First-principles data

bare iridium (111) substrate, band of the antisymmetric C-H stretch of CH2 bonded to two Ir (one mode per cell) at the reacting site after the step Me* → CH2* + H* (earlier: Me is adsorbed alone), 1.0 nm² cell / r²SCAN+rVV10 (remark: other bonds also changed, which the equation doesn't show; the product may have lower forms) / average bond length for the stretching mode: 1.095 angstrom / Cartesian interatomic force constant along the bond: 29.8 eV/Å²